Computed values

We ran DFT (PBEsol) on MgCdInBi (Pmmm) (remark: doubtful) and found that its mixing energy relative to Mg2InBi and Cd2InBi in the P4/mmm structure is -15.72 meV atom⁻¹.